Simulation summary

amorphous InGaZnO4 of low density (4.75 g/cm³), O atom (neighbours Ga at 1.86 Å (which has 3 O), Zn at 1.95 Å (4 O), In at 2.16 Å (5 O); 2.8 Å from the defect) at an O vacancy holding two H (charge 0; as two H on metals; the missing O was bonded to 2 In, 1 Ga and 1 Zn; nearest metals Zn at 2.0 Å, Ga at 2.4 Å, In at 2.5 Å, In at 2.5 Å and Ga at 3.3 Å) by r2SCAN (remark: not checked against measurements; a learned potential made the glass; with the core hole its sign may differ) => ΔEB(O 1s, initial state) with respect to the pristine-film O average 0.06 eV, O 1s binding energy shift in the initial-state approximation, relative to the same atom without the defect 0.21 eV
diamond cubic silicon (space group #227), In–C complex (In_{Si}–C_{i}), charge 0, spin 1/2, about Cs symmetry, nucleus: In with 5 Si at 2.54 to 3.02 Å, part of the defect, 3.92 Å from the atom with the most spin by HSE06 (remark: sensitive to the k-mesh) => N↑ − N↓ in the atom's Voronoi cell 0.000 electrons, site-projected net spin of p character (PAW sphere) -0.001 electrons, d-orbital spin population in the atom's PAW sphere 0.001 electrons
W (110), bare, reaction MoOCl4 → MoOCl3* + Cl* at a full inhibitor layer of 3-hexyne (bound by hexyne → C6H9* + ½ H2; 3.4 per nm²), lateral cell area: 1.48 nm² by optB88-vdW//r²SCAN+rVV10 (remark: not checked against measurements; a product has no bond to the surface, and might desorb) => E(adsorbed products) − E(separated reactants) -1.40 eV
reduced-density amorphous SiO2, one CO2 molecule, at one cell's bottleneck, in a ring of 12 Si and 12 O atoms, centred 2.91 Å from the nearest atom of the undisturbed glass, closest contact O to O 2.93 Å, at the transition state by r²SCAN+rVV10 (remark: the glass is a bond-switching model; one of the path's saddles is unconfirmed, so the barrier may be too low; the top is approximate, as no saddle converged) => harmonic wavenumber ν̃ of the 7th highest guest mode in a rigid glass matrix 60 cm-1, harmonic wavenumber ν̃ of the 8th highest guest mode in a rigid glass matrix 50 cm-1
the gas-phase dissociative electron attachment e⁻ + InMe(NMe2)2 → In(NMe2)2 + CH3⁻ by r²SCAN-D4//ωB97X-D3(BJ) (remark: not checked against measurements) => reaction threshold energy from thermochemistry at 0 K 2.38 eV
amorphous In-Zn oxide (In:Zn = 5:1), Zn atom (neighbours O at 1.94, 1.96 and 1.96 Å; nearest metal In at 2.77 Å; 2.12 Å from the defect) at an O vacancy (charge +1; the missing O was bonded to 2 In and 1 Zn; nearest metals In at 1.6 Å, Zn at 2.1 Å, In at 2.5 Å, In at 2.6 Å and Zn at 2.7 Å) by HSE06 on r²SCAN geometries (remark: not checked against measurements; a learned potential made the glass; it may ionize in a larger cell; the isotropic part lacks core polarization; this form is never the stable one in HSE06) => ⁶⁷Zn isotropic hf coupling 83.6 MHz, smallest-magnitude principal value of the ⁶⁷Zn hyperfine tensor 75.9 MHz, principal value of A(⁶⁷Zn) with the second-largest magnitude 78.0 MHz, largest-magnitude principal value of the ⁶⁷Zn hyperfine tensor 97.0 MHz
alpha-alumina, C–H complex (C_{Al}–H_{i}), charge +1, spin 1/2, about C1 symmetry, nucleus: C with 3 O at 1.38 to 1.40 Å, part of the defect and with the most spin by r²SCAN on HSE06 geometries (remark: this charge is never the stable one) => N↑ − N↓ in the atom's Voronoi cell 0.679 electrons
Cp adsorbed on Al/Ni-terminated NiAl(110) precovered with 2.1 I per nm², simulation cell of 0.94 nm² in the surface plane by rev-vdW-DF2 (remark: this method missed its lab check on clean surfaces) => E_form using CH4 gas and H2 gas as references 5.23 eV, ΔΔE_ads vs. clean surface (positive = weaker binding) -0.15 eV